DFT results

Crystal  Case  Theory  Remark  Result
gaseous CoH(CO)4⁻  doublet, rearranged, anion of: tetracarbonylhydridocobalt  ωB97X-D3(BJ)  -  distance between the cobalt and hydrogen atoms 2.413 Å; d_min(Co–C) 1.776 Å
gaseous CoH(chd)  name: (1,3-cyclohexadiene)hydridocobalt  ωB97X-D3(BJ)  -  r(Co-H) (center to ligand) 1.573 Å; shortest centre–ligand Co–C bond distance 2.113 Å; longest Co(center)–C(ligand) distance 2.157 Å; H-Co-chd angle 153 degrees
the gas-phase ligand exchange CoCl2 + AlH3 → CoHCl + AlH2Cl  -  ωB97X-D3(BJ)  -  r_Co–H (new bond in product 1) 1.57 Å; Co-H Mayer BO (bond formed, product 1) 0.96; Hirshfeld charge of Co in the first product 0.47 e; d(Al–Cl) of the new bond in the second product 2.10 Å; MBO of the newly formed Al–Cl bond in product 2 1.18; Hirshfeld partial charge q(Al) in the second product 0.52 e
gaseous CoH2F⁻  quartet, anion of: fluorodihydridocobalt  ωB97X-D3(BJ)  a structure keeps a stray imaginary mode  r(Co-H) (center to ligand) 1.663 Å; distance between the cobalt and fluorine atoms 1.869 Å; angle F-Co-H 118 °; angle subtended at Co by two H atoms 123 °
gas-phase ligand exchange CoCp(CO)2 + AlH3 → CoH(CO)2 + AlH2Cp  -  ωB97X-D3(BJ)  -  r_Co–H (new bond in product 1) 1.58 Å; Co-H Mayer BO (bond formed, product 1) 0.88; Hirshfeld charge of Co in the first product 0.10 e; d(Al–C) of the new bond in the second product 2.23 Å; MBO of the newly formed Al–C bond in product 2 1.88; Hirshfeld partial charge q(Al) in the second product 0.40 e
gaseous CoH⁻  quartet, anion of: cobalt monohydride  ωB97X-D3(BJ)  a ground state's spin is unsure  distance between the cobalt and hydrogen atoms 1.641 Å